PBEsol run on magnesium zinc sulfide MgZn₄S₅ (space group I4̄m2, tetragonal) finished: ΔHf = -0.94 eV atom⁻¹
r2SCAN run on W₂GeSi₃ (space group P4/mmm, tetragonal) finished: ΔHf = -0.18 eV atom⁻¹
PET-OMat-S (machine-learned potential) run on Ni-Cu-Sn compound Ni₂CuSn (space group I4/mmm, tetragonal) finished: C44 = 78.95 GPa, Poisson's ratio νH in the Hill approximation = 0.361, polycrystalline longitudinal sound velocity = 4.740 km s⁻¹, transverse elastic wave velocity in the polycrystal = 2.212 km s⁻¹, Debye temperature from elastic wave velocities = 313.2 K
HSE06 run on barium strontium calcium telluride BaSr₂CaTe₄ (space group Cmmm, orthorhombic) finished: mean Sr–neighbor distance (6 nearest neighbors) = 3.354 Å
r2SCAN+D3(BJ) run on Mg₂AsPSe₆ (space group R3, rhombohedral) finished: calculated bandgap energy = 1.96 eV
PBEsol+SOC run on Fe3Pt2Pd (space group P4/mmm) finished: net magnetization = 1.65 Bohr magnetons per atom
r2SCAN run on RbCdAsF₆ (space group P312, trigonal) finished: ΔHf = -2.39 eV atom⁻¹
LDA+SOC run on tungsten molybdenum tin germanide W₃Mo₃SnGe (space group R3, rhombohedral), same cell size and shape as Nb₃Mo₃SnGe finished: calculated bandgap energy = 0.00 eV
optB88-vdW run on delta-Al₃Ni₂ finished: electronic density of states near the Fermi level (within about 0.2 eV) = 0.259 states/eV per atom
r2SCAN run on beta-cristobalite silica (space group I4̄2d, tetragonal), +4.5% (100) biaxial strain, out-of-plane dimension fixed finished: calculated bandgap energy = 6.00 eV; vs experimental value: unstrained SiO2 (amorphous, fused silica): band gap 8.9 eV
HSE06 run on Zr3CoNi2Zn3 (space group P-62m) finished: ΔHf = -0.34 eV atom⁻¹
PBEsol+DMFT run on Zr3VCN (space group Imm2), on the lattice of Ti3VCN finished: largest screened d-shell local moment in the paramagnetic phase = 0.180 μ_B, highest instantaneous on-site magnetic moment of the d electrons = 1.817 μ_B, m*/m_band = 1.116